With DFT-r2SCAN, we obtain for CsMgF3 in Pm-3m (on the lattice of RbMgF3) an electron effective mass of 0.44 electron masses.
With DFT-PBEsol, we obtain for Ga2InAlS6 in R3 (+3.6% shear deformation between [0001] and [1-100]) an electron effective mass of 0.11 electron masses.
Calculations on Sc$_{2}$GaAlS$_{6}$ in R3 with DFT-PBEsol yield an electron effective mass of 1.06 electron masses.
Calculations on ScAl$_{3}$O$_{6}$ in R3 (-0.5% biaxial strain in the (0001) plane) with DFT-PBEsol yield an electron effective mass of 2.45 electron masses.
With DFT-r2SCAN, we obtain for In$_{2}$ScAlO$_{6}$ in I4/m (at 4 GPa) an electron effective mass of 0.22 electron masses.
Calculations on KNaSe in P4/nmm with DFT-PBEsol yield an electron effective mass of 0.28 electron masses.
Calculations on K3NbO8 in I-42m (+2% biaxial strain in the (110) plane, other dimensions held) with DFT-PBEsol yield an electron effective mass of 2.22 electron masses.
Calculations on SnMgGe2N4 in Cm (-1.2% biaxial strain in the (001) plane) with DFT-PBE (remark: doubtful: the k-points may have missed a band edge, or a crossing of bands) yield an electron effective mass of 0.53 electron masses.
With DFT-PBEsol, we obtain for Ge$_{2}$HfZrO$_{6}$ in I4mm (at 6 GPa) an electron effective mass of 0.49 electron masses.
Calculations on MgGeO$_{3}$ in P4mm (at 1.5 GPa) with PBE+D3(BJ) yield an electron effective mass of 0.24 electron masses.
Calculations on beta-Ge$_{3}$N$_{4}$ (+1% biaxial strain in the (0001) plane) with DFT-PBE yield an electron effective mass of 0.22 electron masses.
Calculations on YSc$_{2}$InN$_{4}$ in P2/m with DFT-PBEsol yield an electron effective mass of 0.27 electron masses.